According to PET-OMat-S (machine-learned potential), Cu_Zn in BaZnPb (space group P6_3/mmc) (substituted fraction x = 1/8) has an energy of substitution of 0.46 eV.

At the DFT-PBEsol level, Pb substituting for Tl (6-fold site) in Cs2Tl3Br5 (space group C2/m) (1 in 9) shows an energy of substitution of 1.39 eV.

At the DFT-r2SCAN level, Sc_Ta (site 2 of 2) in Ta4NbIr5 (space group P4/mmm) (substituted fraction x = 1/16) shows an energy of substitution of -0.14 eV.

According to MACE-MPA-0 (machine-learned potential), Sr_Ca in CaMg2Au2 (space group I4/mmm) (substituted fraction x = 1/5) has an energy of substitution of -0.03 eV.